{"formula": "MgCdSe2", "sg": "P-4m2", "case": "(100) surface, against: water", "xc": "r2SCAN+rVV10", "remark": "from the mean of two faces 0.3 eV apart", "semilocal ionisation energy [eV]": 6.27, "semilocal electron affinity [eV]": 4.14}
{"formula": "(010) monoclinic BaCa₃N₂F₂ surface", "sg": "No. 13", "xc": "DFT (r2SCAN)", "semilocal ionisation energy [eV]": 1.81, "semilocal electron affinity [eV]": -0.39}
{"formula": "(010) monoclinic Bi₂GaZrVO₉ surface", "sg": "No. 8", "xc": "r2SCAN+rVV10", "semilocal ionisation energy [eV]": 9.67, "semilocal electron affinity [eV]": 8.11}
{"formula": "AlVO4", "sg": "C2/m", "case": "(100) surface", "xc": "r2SCAN+rVV10", "semilocal ionisation energy [eV]": 9.73, "semilocal electron affinity [eV]": 7.04}